* ScMgIn in P-62m, (11-20) surface: r²SCAN specific surface energy 1.12 J/m^2